Q: What does r2SCAN ΔSCF give for La on Hf's site in HfSiO4 in I41/amd (charge -1, atom: Hf with 8 O at 2.10 to 2.38 Å, 3.6 Å from the defect) (remark: such values missed their lab check, which had only other elements; the frozen core may make Hf's shifts 10 to 20% too large)?
A: The ΔBE(Hf 4f) vs. defect-free bulk is -0.31 eV, the initial-state component of the hafnium 4f XPS chemical shift, referenced to the defect-free host is -0.32 eV and the screening contribution to the Hf 4f binding-energy shift with respect to the pristine crystal is 0.01 eV.